Formula	Space group	Theory	Antimony 5p occupation number per atom	Barycentre of the filled part of the Sb 5p band referenced to the valence band edge Ev [eV]	Oxygen 2p occupation number per atom	Barycentre of the filled part of the O 2p band referenced to the valence band edge Ev [eV]
Ca2LaO6Sb	#148	DFT-r2SCAN	1.1	-3.70	5.1	-1.46